Calculated properties

zinc-blende GeSi, substitutional vanadium on the Ge site, ordered model, q = -1, spin moment 2 μB, without phonon-carrier scattering, n_def = 1×10²⁰ cm⁻³ by r²SCAN + T-matrix and Boltzmann transport (remark: this method missed its lab check on dopants that give free carriers; leaves out scattering by the defect's spin or reorientation; the real, disordered material conducts heat much less well) -> mean phonon-defect scattering rate at 0.5 THz (mass perturbation only) 0.00086 ns⁻¹, mean phonon-defect scattering rate at 1 THz (mass perturbation only) 0.014 ns⁻¹, mean phonon-defect scattering rate at 1.5 THz (mass perturbation only) 0.081 ns⁻¹, mean phonon-defect scattering rate at 2 THz (mass perturbation only) 0.32 ns⁻¹, mean phonon-defect scattering rate at 3 THz (mass perturbation only) 4.0 ns⁻¹, mean phonon-defect scattering rate at 4 THz (mass perturbation only) 11 ns⁻¹
bixbyite In2O3 in Ia-3, Fe on In's site, S6-symmetric In site, charge +2, 3 unpaired electrons, no free-carrier scattering, 1e20 defects/cm³ by HSE06 (partly with r²SCAN force constants) + T-matrix and Boltzmann transport (remark: the same calculation in r2SCAN missed its lab check on dopants that give free carriers; leaves out scattering by the defect's spin or reorientation; the change in the bonds probably reaches beyond the atoms calculated) -> mean phonon-defect scattering rate at 0.5 THz (mass perturbation only) 0.0038 ns⁻¹, mean phonon-defect scattering rate at 1 THz (mass perturbation only) 0.059 ns⁻¹, mean phonon-defect scattering rate at 1.5 THz (mass perturbation only) 0.29 ns⁻¹, mean phonon-defect scattering rate at 2 THz (mass perturbation only) 0.98 ns⁻¹, mean phonon-defect scattering rate at 3 THz (mass perturbation only) 9.6 ns⁻¹, mean phonon-defect scattering rate at 4 THz (mass perturbation only) 22 ns⁻¹
wurtzite AlN in P63mc, Sb on Al's site, neutral, 1e20 defects/cm³ by PBEsol (partly with r²SCAN force constants) + T-matrix and Boltzmann transport (remark: the same calculation in r2SCAN missed its lab check) -> mean phonon-defect scattering rate at 2 THz (mass perturbation only) 2.4 ns⁻¹, mean phonon-defect scattering rate at 3 THz (mass perturbation only) 25 ns⁻¹, mean phonon-defect scattering rate at 4 THz (mass perturbation only) 240 ns⁻¹, mean phonon-defect scattering rate at 6 THz (mass perturbation only) 100 ns⁻¹, mean phonon-defect scattering rate at 8 THz (mass perturbation only) 65 ns⁻¹, mean phonon-defect scattering rate at 12 THz (mass perturbation only) 65 ns⁻¹
rutile SnO2 in P4_2/mnm, substitutional Ca on the Sn site (CaSn), defect charge -2, concentration 1e20 cm⁻³, carrier-phonon scattering not included by PBEsol (partly with r²SCAN force constants) + T-matrix and Boltzmann transport (remark: the same calculation in r2SCAN missed its lab check on dopants that give free carriers) -> mean phonon-defect scattering rate at 1.5 THz (mass perturbation only) 0.38 ns⁻¹, mean phonon-defect scattering rate at 2 THz (mass perturbation only) 1.3 ns⁻¹, mean phonon-defect scattering rate at 3 THz (mass perturbation only) 8.9 ns⁻¹, mean phonon-defect scattering rate at 4 THz (mass perturbation only) 33 ns⁻¹, mean phonon-defect scattering rate at 6 THz (mass perturbation only) 41 ns⁻¹, mean phonon-defect scattering rate at 8 THz (mass perturbation only) 65 ns⁻¹
wurtzite BeO in P63mc, Sb on Be's site, charge +1, no free-carrier scattering, 1e20 defects/cm³ by HSE06 (partly with r²SCAN force constants) + T-matrix and Boltzmann transport (remark: the same calculation in r2SCAN missed its lab check on dopants that give free carriers) -> mean phonon-defect scattering rate at 3 THz (mass perturbation only) 24 ns⁻¹, mean phonon-defect scattering rate at 4 THz (mass perturbation only) 370 ns⁻¹, mean phonon-defect scattering rate at 6 THz (mass perturbation only) 140 ns⁻¹, mean phonon-defect scattering rate at 8 THz (mass perturbation only) 59 ns⁻¹, mean phonon-defect scattering rate at 12 THz (mass perturbation only) 49 ns⁻¹, mean phonon-defect scattering rate at 16 THz (mass perturbation only) 68 ns⁻¹
InN, substitutional Zn on the In site (ZnIn), defect charge -1, concentration 1e20 cm⁻³, carrier-phonon scattering not included by HSE06 (partly with r²SCAN force constants) + T-matrix and Boltzmann transport (remark: the same calculation in r2SCAN missed its lab check on dopants that give free carriers) -> mean phonon-defect scattering rate at 0.5 THz (mass perturbation only) 0.0033 ns⁻¹, mean phonon-defect scattering rate at 1 THz (mass perturbation only) 0.052 ns⁻¹, mean phonon-defect scattering rate at 1.5 THz (mass perturbation only) 0.26 ns⁻¹, mean phonon-defect scattering rate at 2 THz (mass perturbation only) 0.86 ns⁻¹, mean phonon-defect scattering rate at 3 THz (mass perturbation only) 9.1 ns⁻¹, mean phonon-defect scattering rate at 4 THz (mass perturbation only) 23 ns⁻¹
cubic diamond (C), Se substitutional (SeC), neutral, defect concentration 1 × 10²⁰ cm⁻³ by r²SCAN + T-matrix and Boltzmann transport (remark: this method missed its lab check) -> mean phonon-defect scattering rate at 4 THz (mass perturbation only) 1.9 ns⁻¹, mean phonon-defect scattering rate at 6 THz (mass perturbation only) 18 ns⁻¹, mean phonon-defect scattering rate at 8 THz (mass perturbation only) 200 ns⁻¹, mean phonon-defect scattering rate at 12 THz (mass perturbation only) 200 ns⁻¹, mean phonon-defect scattering rate at 16 THz (mass perturbation only) 71 ns⁻¹, mean phonon-defect scattering rate at 24 THz (mass perturbation only) 75 ns⁻¹
monoclinic Ga2O3, substitutional Na on the Ga site (NaGa), q = -2 defects on Ga(oct) sites at 1E20/cm³, excl. free-carrier scattering by HSE06 (partly with r²SCAN force constants) + T-matrix and Boltzmann transport (remark: the same calculation in r2SCAN missed its lab check on dopants that give free carriers) -> mean phonon-defect scattering rate at 1.5 THz (mass perturbation only) 0.17 ns⁻¹, mean phonon-defect scattering rate at 2 THz (mass perturbation only) 0.59 ns⁻¹, mean phonon-defect scattering rate at 3 THz (mass perturbation only) 2.5 ns⁻¹, mean phonon-defect scattering rate at 4 THz (mass perturbation only) 12 ns⁻¹, mean phonon-defect scattering rate at 6 THz (mass perturbation only) 47 ns⁻¹
4H-SiC in P6_3mc, substitutional I on the C site (IC), 4H polytype, C(h) site, q = +3, no phonon-carrier scattering, defect concentration 1×10²⁰ cm⁻³ by PBEsol (partly with r²SCAN force constants) + T-matrix and Boltzmann transport (remark: the same calculation in r2SCAN missed its lab check on dopants that give free carriers; from a small supercell, whose images affect the defect strongly) -> mean phonon-defect scattering rate at 2 THz (mass perturbation only) 1.9 ns⁻¹, mean phonon-defect scattering rate at 3 THz (mass perturbation only) 17 ns⁻¹, mean phonon-defect scattering rate at 4 THz (mass perturbation only) 160 ns⁻¹, mean phonon-defect scattering rate at 6 THz (mass perturbation only) 190 ns⁻¹, mean phonon-defect scattering rate at 8 THz (mass perturbation only) 69 ns⁻¹, mean phonon-defect scattering rate at 12 THz (mass perturbation only) 84 ns⁻¹
BN in F-43m, substitutional S on the N site (SN), defect charge +1, concentration 1e20 cm⁻³, carrier-phonon scattering not included by r²SCAN + T-matrix and Boltzmann transport (remark: this method missed its lab check on dopants that give free carriers) -> mean phonon-defect scattering rate at 3 THz (mass perturbation only) 0.049 ns⁻¹, mean phonon-defect scattering rate at 4 THz (mass perturbation only) 0.16 ns⁻¹, mean phonon-defect scattering rate at 6 THz (mass perturbation only) 1.0 ns⁻¹, mean phonon-defect scattering rate at 8 THz (mass perturbation only) 4.5 ns⁻¹, mean phonon-defect scattering rate at 12 THz (mass perturbation only) 59 ns⁻¹, mean phonon-defect scattering rate at 16 THz (mass perturbation only) 78 ns⁻¹
GaP, substitutional H on the P site (HP), zero net charge, vacancy-interstitial-type complex with hydrogen off-center, concentration 1x10^20 cm^-3 by PBEsol (partly with r²SCAN force constants) + T-matrix and Boltzmann transport (remark: the same calculation in r2SCAN missed its lab check) -> mean phonon-defect scattering rate at 0.5 THz (mass perturbation only) 0.0020 ns⁻¹, mean phonon-defect scattering rate at 1 THz (mass perturbation only) 0.033 ns⁻¹, mean phonon-defect scattering rate at 1.5 THz (mass perturbation only) 0.19 ns⁻¹, mean phonon-defect scattering rate at 2 THz (mass perturbation only) 0.76 ns⁻¹, mean phonon-defect scattering rate at 3 THz (mass perturbation only) 7.4 ns⁻¹
baddeleyite-type HfO2, substitutional Zr on the Hf site (ZrHf), neutral, defect concentration 1 × 10²⁰ cm⁻³ by HSE06 (partly with r²SCAN force constants) + T-matrix and Boltzmann transport (remark: the same calculation in r2SCAN missed its lab check; the host's anharmonic force constants fit less well than usual) -> mean phonon-defect scattering rate at 1.5 THz (mass perturbation only) 0.26 ns⁻¹, mean phonon-defect scattering rate at 2 THz (mass perturbation only) 0.88 ns⁻¹, mean phonon-defect scattering rate at 3 THz (mass perturbation only) 6.2 ns⁻¹, mean phonon-defect scattering rate at 4 THz (mass perturbation only) 25 ns⁻¹, mean phonon-defect scattering rate at 6 THz (mass perturbation only) 37 ns⁻¹, mean phonon-defect scattering rate at 8 THz (mass perturbation only) 48 ns⁻¹
MgO in Fm-3m, H on O's site, charge +1, no free-carrier scattering, 1e20 defects/cm³ by PBEsol (partly with r²SCAN force constants) + T-matrix and Boltzmann transport (remark: the same calculation in r2SCAN missed its lab check on dopants that give free carriers) -> mean phonon-defect scattering rate at 2 THz (mass perturbation only) 0.032 ns⁻¹, mean phonon-defect scattering rate at 3 THz (mass perturbation only) 0.15 ns⁻¹, mean phonon-defect scattering rate at 4 THz (mass perturbation only) 0.40 ns⁻¹, mean phonon-defect scattering rate at 6 THz (mass perturbation only) 1.4 ns⁻¹, mean phonon-defect scattering rate at 8 THz (mass perturbation only) 1.6 ns⁻¹, mean phonon-defect scattering rate at 12 THz (mass perturbation only) 17 ns⁻¹
Si, Ge substitutional (GeSi), neutral, defect concentration 1 × 10²⁰ cm⁻³ by PBEsol (partly with r²SCAN force constants) + T-matrix and Boltzmann transport (remark: the same calculation in r2SCAN missed its lab check) -> mean phonon-defect scattering rate at 1 THz (mass perturbation only) 0.090 ns⁻¹, mean phonon-defect scattering rate at 1.5 THz (mass perturbation only) 0.57 ns⁻¹, mean phonon-defect scattering rate at 2 THz (mass perturbation only) 2.7 ns⁻¹, mean phonon-defect scattering rate at 3 THz (mass perturbation only) 76 ns⁻¹, mean phonon-defect scattering rate at 4 THz (mass perturbation only) 51 ns⁻¹, mean phonon-defect scattering rate at 6 THz (mass perturbation only) 33 ns⁻¹
ZnO, substitutional Mg on the Zn site (MgZn), neutral, defect concentration 1 × 10²⁰ cm⁻³ by PBEsol (partly with r²SCAN force constants) + T-matrix and Boltzmann transport (remark: the same calculation in r2SCAN missed its lab check) -> mean phonon-defect scattering rate at 1.5 THz (mass perturbation only) 0.34 ns⁻¹, mean phonon-defect scattering rate at 2 THz (mass perturbation only) 1.0 ns⁻¹, mean phonon-defect scattering rate at 3 THz (mass perturbation only) 9.9 ns⁻¹, mean phonon-defect scattering rate at 4 THz (mass perturbation only) 27 ns⁻¹
cubic AlP, substitutional Si on the P site (SiP), defect charge -1, concentration 1e20 cm⁻³, carrier-phonon scattering not included by r²SCAN + T-matrix and Boltzmann transport (remark: this method missed its lab check on dopants that give free carriers; the change in the bonds probably reaches beyond the atoms calculated) -> mean phonon-defect scattering rate at 1 THz (mass perturbation only) 0.00038 ns⁻¹, mean phonon-defect scattering rate at 1.5 THz (mass perturbation only) 0.0021 ns⁻¹, mean phonon-defect scattering rate at 2 THz (mass perturbation only) 0.0074 ns⁻¹, mean phonon-defect scattering rate at 3 THz (mass perturbation only) 0.057 ns⁻¹, mean phonon-defect scattering rate at 4 THz (mass perturbation only) 0.29 ns⁻¹, mean phonon-defect scattering rate at 6 THz (mass perturbation only) 0.45 ns⁻¹